Calculated properties

Crystal & System & Functional & Remark & Result \\
\hline
Nb in place of one Ir atom 2.2 Å below the stepped Ir(211) surface & - & RPBE on rescaled rev-vdW-DF2 geometries & the same calculation in rev-vdW-DF2 missed its lab check on pure metals & substitution energy (Nb taken from solid Nb, Ir returned to solid Ir) -2.26 eV; segregation energy (from the like site 4.6 Å deep, negative if this site is favored) -0.46 eV \\
palladium incorporated at one Si lattice site 5.1 Å beneath the PtSi(011) surface (Si-terminated) & b < a < c setting & rev-vdW-DF2 & this method missed its lab check on pure metals & substitution energy (Pd taken from solid Pd, Si returned to solid Si) 0.94 eV \\